Calculated properties

[PBEsol on HSE06 bands+SOC] ordered In₀.₅Al₀.₅P (space group P3m1), -1.5% biaxial strain in the (0001) plane: isotropic average of the electron mobility at T = 300 K = 180.1 cm²/(V s), 300 K electron mobility averaged within the strain plane = 170.8 cm²/(V s), 300 K electron mobility, perpendicular to the plane of strain = 198.6 cm²/(V s), hole mobility μ_h at 300 K (averaged over directions) = 163.3 cm²/(V s), hole mobility at 300 K averaged over directions in the strained plane = 206.2 cm²/(V s), hole drift mobility perpendicular to the plane of strain (T = 300 K) = 77.43 cm²/(V s); vs experiment: In0.5Al0.5P (alloy, F-43m): electron mobility = 400 cm²/(V s) (1e+17 carriers per cm³, 300 K, n-type, Se-doped)
[PBEsol on HSE06 bands+SOC] rock-salt SrS (space group Fm-3m), at 4 GPa: isotropic average of the electron mobility at T = 300 K = 72.45 cm²/(V s)